Computed values

r2SCAN+rVV10 predicts that MeOH adsorbed on aminated monoclinic HfO2(001), with 3.8 bridging NH2 and 3.8 bridging OH per nm² (molecularly adsorbed at 0.95 per nm²) (remark: not checked against measurements; the surface is metastable, as it has a lower form) has an adsorption energy (negative if bound) of -1.04 eV.
ωB97X-D3(BJ) gives gaseous ZrCpCl2⁻ (triplet, anion of: dichloro(cyclopentadienyl)zirconium) (remark: a ground state's spin is unsure) a net atomic charge of zirconium in the Hirshfeld scheme of 0.20 e, a Hirshfeld charge on the Cp ligand of -0.40 e, a Hirshfeld net atomic charge on each chlorine of -0.40 e, a Hirshfeld spin density on Zr of 1.49, a Cp spin population (Hirshfeld) of 0.40 and a Hirshfeld spin population on each Cl atom of 0.06.
rev-vdW-DF2 gives an ordered monolayer of the thiol C8H18S (R-SH → RS* + ½ H2, R = octyl) on clean Cu(100) (Γ = 3.94 molecules nm⁻², 1/cell) (remark: without the metal adatoms that real thiolates bind) a number of gauche torsions along the tails, Ng of 0 per cell, a mean number of surface anchoring bonds of 4 per molecule and an avg. bond length, adsorbate S to substrate Cu of 2.39 Å.
TASK gives interstitial H near the Al2O3/GaN(0001) interface (amorphous Al2O3 side of interface 2, 4.6 Å in, GaN N face (000-1), bonds to 1 O when q = +1, to 1 Al when q = -1) (remark: one site in one model; shallow levels aren't counted; its depth differs with its charge) a stable charge state at the VBM of GaN of 1 e and a stable charge state at the CBM of GaN of -1 e.
DD-r2SCAN predicts that a substitutional indium atom next to a substitutional boron atom in Si-I (total spin moment of 0 μB in the 0 charge state and 1 μB in the -1 charge state) (remark: the spin is unsure; from an extrapolated curve; such barriers missed their lab check, and real ones can be far lower) has a classical h⁺ capture barrier (CCD curve crossing, q_initial = -1) of 0.11 eV.
r2SCAN+rVV10 gives initially clean Ir(111) after adsorption of 15.7 S atoms per nm² (0.76 nm^2 surface supercell) (remark: a rebuilt layer, which a real surface needn't reach) an average Bader charge of added S bonded to 4 Ir, at least one of which lies more than 0.6 Å above it of -0.27 e and an avg. S-Ir bond length (added S bonded to 4 Ir, ≥1 of them over 0.6 Å above it) of 2.319 Å.
r2SCAN meta-GGA predicts that a Ga atom (neighbours O at 1.84, 1.85 and 1.93 Å; nearest metal Zn at 2.97 Å; 1.85 Å from the defect) with the most spin in its sphere at an O vacancy (charge +1; the missing O was bonded to 2 Ga and 2 Zn; nearest metals Ga at 1.9 Å, Zn at 2.4 Å, Zn at 2.4 Å, Ga at 2.7 Å and Ga at 3.5 Å) in amorphous mixed oxide of indium, gallium and zinc in the atomic proportions 1:3:6 (remark: not checked against measurements; a learned potential made the glass; this method's Ga and In couplings were 30 to 70% too small in two measured radicals; the isotropic part lacks core polarization; this form is never the stable one in HSE06) has a Ga-69 isotropic HFCC of 2491 MHz, a smallest-magnitude principal component of the ⁶⁹Ga HFC tensor of 2418 MHz, an intermediate-magnitude principal value of the ⁶⁹Ga hyperfine tensor of 2420 MHz and a principal ⁶⁹Ga HFCC (largest in magnitude) of 2636 MHz.
rev-vdW-DF2 predicts that CF* → C* + F* on Ru(0001) has a dTS(C-F), breaking bond of 1.80 Å, a modulus of the imaginary harmonic frequency of the transition structure on a rigid slab of 252 cm^-1, a total net Bader charge of the adsorbed species in the TS geometry of -0.89 e and a change in forward activation energy on including zero-point energy of -0.05 eV.
ωB97M-V//ωB97X-D3(BJ) predicts that V(SH)2⁺ → V(SH)⁺ + SH (gas phase) (remark: not checked against measurements) has a D(0 K) of 2.32 eV.
DFT (PBEsol) predicts that Se grain boundary diffusion along the Σ9 (221)[1-10] symmetric tilt boundary in fcc Ag (remark: the same calculation in r2SCAN missed its lab check) has an energy of substitutional Se relative to the lowest-energy Se configuration there of 0.00 eV, a ΔE(Se_Ag–V_Ag) vs. the lowest-energy Se configuration there of 0.41 eV and an excess energy of interstitial or interstitialcy Se over the most favorable Se state there of 0.63 eV.
rev-vdW-DF2//r2SCAN+rVV10 predicts that iPrOH adsorbed on α-cristobalite SiO2(101) with 4.9 Si-CH3 per nm² (molecularly adsorbed at 0.61 per nm²) (remark: not checked against measurements) has an adsorption energy (negative if bound) of -0.40 eV.
RPBE predicts that pseudomorphic Ni/Ir(111) (remark: the same calculation in r2SCAN+rVV10 missed its lab check on wetting) has an incremental formation energy per atom of layer 1 vs. unstrained bulk metal (negative values indicate wetting) of 0.01 eV, an energy per atom to add ML 2, referenced to strain-free bulk metal of 0.09 eV, an energy per atom to add ML 3, referenced to strain-free bulk metal of 0.17 eV, a change in surface energy on adding the first monolayer, relative to the bulk metal of 0.03 J m-2, a first-layer binding energy per atom with respect to isolated gas-phase atoms (positive if bound) of 4.12 eV and a first-monolayer subsurface energy relative to the surface overlayer, per atom (negative if burial is favoured) of -0.02 eV.
HSE06 hybrid DFT gives a tin substitutional on gallium next to a nitrogen substitutional on oxygen in monoclinic InGaZnO4 (#10) (ordered cations, ground-state configuration in each charge state) (remark: not checked against measurements) a minimum principal component of the elastic dipole tensor for q = 0 (positive = expansive) of 8.3 eV, an intermediate eigenvalue of the elastic dipole tensor in charge state 0 (positive for lattice expansion) of 9.4 eV and a largest principal value of the elastic dipole tensor in charge state 0 (positive for lattice expansion) of 11.2 eV.
r2SCAN meta-GGA gives a vacancy on the carbon sublattice in 3C-SiC (#216) (lowest formation energy configuration for each q) (remark: not checked against measurements) a ΔV_rel (q = +1, EF = EV) of -1.0 Å³, a V_rel (q = +1, EF = CBM) of -1.4 Å³, a min. slope of formation energy vs. (001) biaxial tensile strain across orientational variants of the defect, q = +1, EF = VBM of -38 meV/%, a maximum dE_f/dε over defect orientations for biaxial tensile strain in the (001) plane, q = +1, EF at the VBM of 133 meV/%, a rate of change of the formation energy with uniaxial-stress tensile strain along [110], q = +1, Fermi energy at the valence band edge, lowest value over orientations of -20 meV/% and an upper limit over orientations of the formation energy vs. tensile strain slope, uniaxial stress along [110], charge +1, Fermi energy at the valence band edge of 70 meV/%.
r2SCAN+rVV10 predicts that H2O adsorbed on the fluorinated m-ZrO2(-111) surface with a surface F density of 18.0 nm⁻² (molecularly adsorbed at 0.75 per nm²) (remark: the surface is metastable, as it has a lower form; a bond of the surface opens) has a shortest bond from adsorbate O to surface Zr of 2.31 Å, a shortest H-bond distance r(H···F), adsorbate O-H donor of 1.70 Å and a largest change in O–H bond distance upon adsorption of 0.018 Å.
r2SCAN+rVV10 gives Mo/Mo(110), single adatom at a close-packed step with alternating Mo and Ti edge atoms (remark: this method missed its lab check on metal adatoms; the adatom is metastable, as it's lower once it enters or rearranges the surface; the program warned about an electronic state; the slab's magnetism may be an artefact; the added element's arrangement is assumed) an adsorption energy of the adatom attached to the step from the lower terrace, free-atom reference (negative = bound) of -5.558 eV.
HSE06 hybrid DFT predicts that the H interstitial near the interface between HfO2/SiO2 and Si0.5Ge0.5(001) strained to Si (0.3 Å into the Si0.5Ge0.5 from interface 1, the upper (001) face of Si0.5Ge0.5 against SiO2, bonded to 1 Ge + 1 Si at charge +1, bonded to 1 Si at charge -1) (remark: one site in one model; this method missed its lab check) has a (+1/-1) charge transition level above the VBM of Si0.5Ge0.5 of 0.32 eV, a thermodynamic transition level (+1/-1), energy below the conduction band edge of Si0.5Ge0.5 of 0.42 eV, a (+1/-1) charge transition level above the a-SiO2 VBM of 4.81 eV, an EC − Et (+1/-1, a-SiO2) of 2.66 eV, a (+1/-1) charge transition level above the a-HfO2 VBM of 4.03 eV and an EC − Et (+1/-1, a-HfO2) of 1.53 eV.
rev-vdW-DF2//r2SCAN+rVV10 predicts that HfCl4 adsorbed on a full inhibitor layer of butanal (bound by butanal → C4H7O* + H*; 3.8 per nm²) on bare TiSi2(001) in the C54 phase (simulation cell cross-section 1.57 nm²) (remark: not checked against measurements; the inhibitors move aside, over an unknown barrier; the slab has a lower form) has a molecular ΔE_ads (negative for binding) of -1.44 eV.
harmonic transition-state theory on rev-vdW-DF2 gives Al(Me-amd)(CH3)* → Al(Me-amd)* + CH3* on the Al/Co-terminated CoAl(110) surface (Me-amd: N,N'-dimethylacetamidinate) (remark: this method missed its lab check on barriers) a log₁₀ of the forward rate constant kf (s⁻¹) at 200 °C of 11.4, a log₁₀ of the forward rate constant kf (s⁻¹) at 300 °C of 11.7, a log₁₀ of the forward rate constant kf (s⁻¹) at 400 °C of 11.9 and a log10 of the reverse rate coefficient in s⁻¹ per surface site at 300 °C, for unit coverages of the reacting species of 8.2.
r2SCAN with spin–orbit coupling predicts that orthorhombic LuPt2Si (#62) (r²SCAN geometry, cell setting with c < b < a) has a G/A (ballistic) across (111) of 0.305 ×10¹⁵ S/m².
HSE06 on r2SCAN geometries gives an In atom (neighbours O at 2.07, 2.17, 2.21 and 2.24 Å; nearest metal Zn at 2.91 Å; 2.64 Å from the defect) with the most spin in its sphere at an O vacancy (charge +1; the missing O was bonded to 3 In and 2 Zn; nearest metals In at 2.4 Å, Zn at 2.4 Å, In at 2.5 Å, Zn at 2.5 Å and In at 2.6 Å) in amorphous mixed oxide of indium, gallium and zinc in the atomic proportions 4:1:1 (remark: not checked against measurements; a learned potential made the glass; it may ionize in a larger cell; this method's Ga and In couplings were 30 to 70% too small in two measured radicals; the isotropic part lacks core polarization; this form is never the stable one in HSE06) a ¹¹⁵In Fermi contact hyperfine coupling of 3976 MHz, a principal value of A(¹¹⁵In) with the smallest magnitude of 3903 MHz, a principal hyperfine parameter Aii of ¹¹⁵In (second largest in magnitude) of 3908 MHz and a ¹¹⁵In hyperfine interaction along the principal axis of strongest coupling of 4118 MHz.
rev-vdW-DF2 predicts that the Ru(CO)4_ads → Ru(CO)3_ads + CO_ads step on the Ru/Si-terminated surface of CsCl-type RuSi(110) (remark: this method puts whole depositions too far uphill) has an energy change of the surface reaction, each species adsorbed on its own of -0.40 eV.
DFT (PBEsol) predicts that wz-AlN with a cation-site La concentration of 16.7% ((0001) film, -1% epitaxial strain, one Al40La8N48 SQS supercell, single-domain state) (remark: the same calculation in r2SCAN+rVV10 missed its lab check) has an out-of-plane d33,f of a substrate-clamped film of 3.90 pm/V.
r2SCAN meta-GGA gives a Ga atom (bonded to 4 O; to 5 O without the defect; 2.36 Å from the defect) at an O vacancy holding one H (charge +1; as H on metal; the missing O was bonded to 2 In and 2 Ga; nearest metals In at 2.2 Å, Ga at 2.4 Å, Ga at 2.4 Å, In at 2.8 Å and Ga at 3.4 Å) in amorphous ternary oxide containing indium and gallium in a mole ratio of 1 to 1 (remark: such values missed their lab check; a learned potential made the glass) a ⁷¹Ga quadrupole coupling constant (C_Q) of -17.6 MHz and a quadrupolar asymmetry of 0.85.
r2SCAN+rVV10 predicts that the reaction Si-O + NH3 → Si-NH2 + H-O of one molecule with one Si-O bond in Si4O5N2 with an amorphous structure (at one 1.67 Å bond picked for a low transition state and for a low product, with the attacked Si bonded to 3 O and 1 N, and the leaving O to 2 Si at an angle of 91° to the bond, before the molecule comes) (remark: a learned potential made the glass) has a Bader atomic charge Q of the attacked silicon centre of 3.21 e and a Bader charge of the leaving oxygen of -1.62 e.
r2SCAN meta-GGA predicts that an In atom (bonded to 5 O; to 6 O without the defect; 2.48 Å from the defect) at an O vacancy (charge 0; the missing O was bonded to 4 In; nearest metals In at 1.6 Å, In at 1.8 Å, In at 2.4 Å, In at 2.5 Å and In at 3.7 Å) in amorphous In2O3 (remark: not checked against measurements; a learned potential made the glass; with the core hole its sign may differ) has an In 1s BE shift (initial state only) vs. mean In BE of the defect-free film of 0.49 eV and an initial-state chemical shift of the In 1s XPS binding energy from the same atom's defect-free value of 0.22 eV.
HSE06 (partly with r2SCAN force constants) + T-matrix and Boltzmann transport predicts that a magnesium substitutional on gallium in zinc-blende GaAs (charge state -1, free-carrier scattering neglected) (remark: the same calculation in r2SCAN missed its lab check on dopants that give free carriers; the defect's scattering is probably a little low) has a number density of defects degrading the 300 K lattice thermal conductivity by 10% of 2.5e+19 per cm³ and a number density of defects degrading the 300 K lattice thermal conductivity by 50% of 3.6e+20 per cm³.
r2SCAN+rVV10 gives a (110) superlattice composed of the perovskites SrTiO3 and CaZrO3 (1 and 1 cation planes in turn, stress-free, space group Ccc2, pseudocubic axes a ≤ b) (remark: not checked against measurements; the cell is polar, so this may be a frozen ferroelectric's response; omits the quantum motion that keeps real SrTiO3 non-polar) a formal-charge ionic polarization of 27.1 μC/cm2.
r2SCAN with HSE06 band edges predicts that silver in an interstitial position in hexagonal La2O3 (chemical potentials referenced to the elemental phases) (remark: a lower state may be missing; not checked against measurements) has a defect formation energy with EF halfway between the VBM and CBM of 3.27 eV and a lowest-formation-energy charge state at midgap of 1 e.
r2SCAN+rVV10 gives a surface Al atom (bonded to 3 O, and to N of the adsorbate; 0.3 Å above the adsorbate-free surface's top heavy atom) beside the adsorbed product of the step SiMe2(NMe2)2 → SiMe2(NMe2)* + NMe2* on clean α-Al2O3(0001) (at a coverage of 0.73/nm²) (remark: the product may have lower forms) a shortest Al–O bond length of 1.72 Å, a d_max(Al–O) of 1.73 Å and an aluminum–nitrogen bond distance to the adsorbate of 1.97 Å.
HSE06 hybrid DFT predicts that polar o-Hf0.5Zr0.5O2 co-doped on the cation sublattice with Y (12.5%) and Ta (12.5%) (cell and ions relaxed to zero stress, single Hf12Zr12Y4Ta4O64 SQS cell) (remark: not checked against measurements) has a direction-averaged optical permittivity of 4.55.
CCSD(T)//ωB97X-D3(BJ) gives e + MoO3 → O + MoO2+ + 2e (dissociative ionization, gas phase) (remark: not checked against measurements; some of this molecule's thresholds have a large triples correction) a thermochemical threshold at 0 K of 14.44 eV.